Calculated properties

orthorhombic NaMnPaSe4 [Imma] by r²SCAN+rVV10 => separation of the two highest valence bands in the VBM spin channel 0.00 eV
monoclinic NaMnInCl4 [P21/m] by r²SCAN+U+rVV10 => separation of the two highest valence bands in the VBM spin channel 0.00 eV
hexagonal NH4Fe(HPO3)2 [P63mc] by r²SCAN+U+rVV10 => separation of the two highest valence bands in the VBM spin channel 0.00 eV
Rb4CeAc3O8 [R-3m] by r²SCAN+U => separation of the two highest valence bands in the VBM spin channel 2.42 eV, energy distance to the opposite-spin VBM 2.43 eV